Q: What does DFT (r2SCAN) give for an O atom (bonded to 2 In, 1 Ga and 1 Zn; to 2 In and 1 Ga without the defect; 3.43 Å from the defect) at an O vacancy holding one H (charge +1; as H on metal; the missing O was bonded to 3 Ga and 1 Zn; nearest metals Ga at 2.1 Å, Zn at 2.2 Å, Ga at 2.4 Å, Ga at 2.5 Å and Ga at 3.1 Å) in reduced-density amorphous InGaZnO4 (ρ = 5.53 g cm⁻³) (remark: such values missed their lab check; a learned potential made the glass; the structure isn't a minimum in HSE06)?
A: The nuclear quadrupole coupling constant C_Q of ¹⁷O is 3.31 MHz and the EFG asymmetry parameter η is 0.22.